Task: estimate the PBEsol ΔSCF on r²SCAN+rVV10 geometries result for a C atom (bonded to H and 2 C) of intact adsorbed acetylacetone (enol) on fluorinated anatase TiO2(101), with 5.2 terminal F and 5.2 bridging F per nm² (coverage 0.86 per nm²) (remark: its lab check passed, but had no case like this; a bond of the surface opens).
Answer: core-level C 1s binding energy (from the vacuum level of the adsorbate-free surface, calibrated to one measured line) 291.29 eV

Task: estimate the ωB97M-V/SMD//B3LYP-D4 with no outer waters result for [Ag(C₁₀H₁₂N₂O₈)(H₂O)]3- (solvent: water) (roughly trigonal bipyramidal, singlet, ligand bound by 2 amine N and 2 carboxyl O; ligand, in any protonation state: ethylenediaminetetraacetate).
Answer: HOMO energy -7.961 eV, LUMO energy (may be a diffuse state) 0.935 eV, continuum solvation energy -1424.9 kJ/mol and dipole moment (about the center of mass) 10.56 D